Q: What does LC-ωPBE-D3(BJ)/SMD//B3LYP-D4 give for the reaction of HF₂⁻(aq) with the low-k SiOCH model cluster Si(CH₃)₃-OSiH₃ that cleaves the Si–O bond (3 additional explicit water molecules, 1 M etchant, direct pathway without an adduct, not the lowest path found) (remark: this method missed its lab check)?
A: The Gibbs energy barrier at 25 °C (largest rise from the reactants or any minimum reached first) is 95.9 kJ/mol.

Q: What does r2SCAN-D4/SMD//B3LYP-D4 give for Si nitride Si-N bond cleavage by F⁻ (Si(NHSiH₃)₂(NH₂)-NH₂ cluster, water as solvent) (with 3 extra explicit water molecules and 1 M etchant, via an associative route) (remark: this method missed its lab check; ωB97M-V's Si-N barriers are far below those from measured etch rates)?
A: The Gibbs energy barrier at 25 °C (largest rise from the reactants or any minimum reached first) is 51.2 kJ/mol and the log10 of the Eyring rate per bond in s⁻¹ (25 °C, 1 mol/L of etchant) is 3.8.

Q: What does r2SCAN-D4/SMD//B3LYP-D4 give for hydrolysis of the Ga–Sb bond in the GaSb cluster model Ga(OH)₂(H₂O)-SbH₂ by H2O in aqueous solution (3 extra explicit H2O, pure water, hydrolysis reaction) (remark: this method missed its lab check; the metal has fewer neighbors than in many solids, so may react far more easily than its film; the metal may hold too few waters; ωB97M-V's barriers on metals are below measured ones)?
A: The Gibbs energy barrier at 25 °C (largest rise from the reactants or any minimum reached first) is 93.7 kJ/mol and the log10 of the Eyring rate per bond in s⁻¹ (25 °C, in pure water) is -3.6.

Q: What does DLPNO-CCSD(T)/CBS//B3LYP-D4 plus ωB97M-V/SMD solvation give for OH⁻ attack on a SiH(GeH₃)(OH)-GeH₃ cluster representing SiGe with Si–Ge bond rupture in aqueous medium (with 3 extra explicit water molecules and 1 M etchant, via an associative route) (remark: this method missed its lab check; ωB97M-V's barriers for Ge and SiGe are far above those from measured etch rates)?
A: The Gibbs energy barrier at 25 °C (largest rise from the reactants or any minimum reached first) is 62.5 kJ/mol and the log10 of the Eyring rate per bond in s⁻¹ (25 °C, 1 mol/L of etchant) is 1.8.

Task: estimate the ωB97M-V/SMD//B3LYP-D4 result for the aqueous cleavage of the Si-H bond of Si(SiH3)3-H (a cluster model of silicon) by HO2⁻ (keeping its O-O bond) (with 3 extra explicit water molecules and 1 M etchant, via an associative route) (remark: this method missed its lab check).
Answer: Gibbs energy barrier at 25 °C (largest rise from the reactants or any minimum reached first) 83.9 kJ/mol, log10 of the Eyring rate per bond in s⁻¹ (25 °C, 1 mol/L of etchant) -1.9 and log10 of the second-order Eyring rate constant per bond in L mol⁻¹ s⁻¹ (25 °C, dilute limit) -1.9

Task: estimate the PBE0-D3(BJ)/SMD//B3LYP-D4 result for the aqueous oxidation of the Si-Si bond of SiH2(SiH3)-SiH3 (a cluster model of silicon) by H2O2 (3 further explicit waters, etchant at 1 mol/L, multistep oxidation) (remark: this method missed its lab check).
Answer: Gibbs energy barrier at 25 °C (largest rise from the reactants or any minimum reached first) 119.3 kJ/mol and log10 of the Eyring rate per bond in s⁻¹ (25 °C, 1 mol/L of etchant) -8.1

Task: estimate the r2SCAN-D4/SMD//B3LYP-D4 result for the aqueous cleavage of the Si-N bond of Si(NH2)F2-NHSiH3 (a cluster model of silicon nitride) by acid hydrolysis with H3O⁺ (3 further explicit waters, etchant at 1 mol/L, associative path) (remark: this method missed its lab check; probably overstates the barrier, as another protonated group would leave first; ωB97M-V's Si-N barriers are far below those from measured etch rates).
Answer: Gibbs energy barrier at 25 °C (largest rise from the reactants or any minimum reached first) 39.0 kJ/mol and log10 of the Eyring rate per bond in s⁻¹ (25 °C, 1 mol/L of etchant) 6.0

Task: estimate the ωB97M-V/SMD//B3LYP-D4 result for the aqueous cleavage of the Si-H bond of Si(OH)-H on an edge of a ten-atom cage cut from silicon and capped with H, as on a (100) face (a cluster model of silicon) by HF2⁻ (3 further explicit waters, etchant at 1 mol/L, associative path) (remark: this method missed its lab check).
Answer: Gibbs energy barrier at 25 °C (largest rise from the reactants or any minimum reached first) 75.6 kJ/mol, log10 of the Eyring rate per bond in s⁻¹ (25 °C, 1 mol/L of etchant) -0.5 and log10 of the second-order Eyring rate constant per bond in L mol⁻¹ s⁻¹ (25 °C, dilute limit) -0.5